Calculations on a (101)-oriented film of NbRh intermetallic (t ≈ 11 Å, outermost Nb atoms replaced with Zr) with HSEsol yield a work function of 4.19 eV.
With BEEF-vdW, we obtain for a (112̄0)-oriented surface of HfAuIn intermetallic (P6̄m2) (11.7 Å thick film) a work function of 4.54 eV.
With r2SCAN meta-GGA, we obtain for a (1 0 1)-oriented surface of Ru₂CoAl₂ intermetallic (I4/mmm) (9.0 Å thick film) a work function of 4.02 eV.
With DFT (PBEsol), we obtain for a (100)-oriented film of ZrRh₂ intermetallic (t ≈ 11 Å, outermost Rh atoms replaced with Pt) a work function of 4.17 eV.
With HISS, we obtain for a (0 0 1)-oriented surface of Y₂RhAl₄Ge₂ (yttrium rhodium aluminum germanide) (I4/mmm) (9.8 Å thick film) (remark: doubtful) a work function of 2.45 eV.
Calculations on the (010) surface of Sc2Mn2Ga2C (C2/m) (8.2 Å film) with r2SCAN meta-GGA (remark: doubtful: the cells may be in different spin or electronic states, so their differences needn't come from the stated change) yield a work function of 3.63 eV.
With DFT (PBEsol), we obtain for the (100) surface of PbSn4SeTe4 (I4/mmm) (6.6 Å film) a work function of 4.27 eV.
With DFT-LDA, we obtain for a 2D slab of MnCoS₂ (manganese cobalt sulfide) (P4̄m2) (3-layer) a work function of 5.10 eV.